At the LDA level, SrNbSbS6 [P312, no. 149] (uniaxial strain ε = -1.5% along [0001]) shows an average lateral strain of 0.319 %.
According to PBEsol, BaHfZn2 intermetallic [P4/mmm, no. 123] (uniaxial strain ε = +2% along [110]) has an average lateral strain of -0.324 %.
According to PBE+D3(BJ), BiSb3S3Te3 [R3m, no. 160] (uniaxial strain ε = -2% along [100]) has an average lateral strain of 0.698 %.
At the PBEsol level, CdCoO2 (cadmium cobalt oxide) [P-4m2, no. 115] (uniaxial strain ε = +1% along [110]) shows an average lateral strain of -0.468 %.
According to PBE, La2Zn17 intermetallic [R-3m, no. 166] (uniaxial strain ε = +1.5% along [1-100]) has an average lateral strain of -0.322 %.
According to PBEsol, Pb3ZrNb2O9 (lead zirconium niobium oxide) [P4mm, no. 99] (uniaxial strain ε = -0.8% along [001]) has an average lateral strain of 0.218 %.
According to PBE+D3(BJ), Ag4ClI3 [P3m1, no. 156] (uniaxial strain ε = -1% along [11-20]) has an average lateral strain of 0.400 %.
According to PBE+D3(BJ), Ga2SeS [P6_3mc, no. 186] (uniaxial strain ε = -2% along [1-100]) has an average lateral strain of 0.446 %.